Calculated properties

r2SCAN+rVV10 predicts that hexagonal C(0001) on top of LaSF(001) has a minimum atom–atom distance between film and substrate of 3.57 Å and an interface dipole of -0.34 eV.
r2SCAN+rVV10 gives P21/m Pt6Si5(001) on I41/amd LuVO4(100) a minimum atom–atom distance between film and substrate of 1.67 Å and an interface dipole of 0.31 eV.